We ran PBE+D3(BJ) on a neutral Te vacancy (site 4 of 6) in BiSb3Te6 in P1 (30-atom cell, from the pure elements) (remark: doubtful) and found that its formation energy is 1.49 eV. When the neutral point defect V_Mn in β-MnO2 (24-atom supercell, O-rich conditions) is calculated with PBEsol, the formation energy is 2.01 eV.